DFT results

OF in C2 / the Bethe-Salpeter equation for an X-ray absorption spectrum (on r2SCAN's bands) / O K-edge XANES first-peak cross section (BSE) 7.41 Mb
TiN2O2F6 in P-3m1 / the Bethe-Salpeter equation for an X-ray absorption spectrum (on r2SCAN's bands) / O K-edge XANES first-peak cross section (BSE) 9.79 Mb
Ta2Bi2CaO9 in C2/m / the Bethe-Salpeter equation for an X-ray absorption spectrum (on r2SCAN's bands) (remark: at one of O's 4 sites) / O K-edge XANES first-peak cross section (BSE) 1.85 Mb
(NO)(PF6) in P1 / the Bethe-Salpeter equation for an X-ray absorption spectrum (on r2SCAN's bands) / O K-edge XANES first-peak cross section (BSE) 9.91 Mb
RuOCl4 in I4 / the Bethe-Salpeter equation for an X-ray absorption spectrum (on r2SCAN's bands) / O K-edge XANES first-peak cross section (BSE) 6.19 Mb
CuNOF4 in I4cm / the Bethe-Salpeter equation for an X-ray absorption spectrum (on r2SCAN's bands) / O K-edge XANES first-peak cross section (BSE) 9.94 Mb
Al3MgNOF12 in R3m / the Bethe-Salpeter equation for an X-ray absorption spectrum (on r2SCAN's bands) / O K-edge XANES first-peak cross section (BSE) 10.28 Mb
NbNOF6 in I213 / the Bethe-Salpeter equation for an X-ray absorption spectrum (on r2SCAN's bands) / O K-edge XANES first-peak cross section (BSE) 10.29 Mb
OF2 in Imm2 / the Bethe-Salpeter equation for an X-ray absorption spectrum (on r2SCAN's bands) / O K-edge XANES first-peak cross section (BSE) 9.78 Mb
Ag5PO4Se in P4/nmm / the Bethe-Salpeter equation for an X-ray absorption spectrum (on r2SCAN's bands) / O K-edge XANES first-peak cross section (BSE) 0.81 Mb